DFT results

Task: estimate the HSE06 result for Nb₃V₅O₂₀ in P4.
Answer: calculated band gap 2.86 eV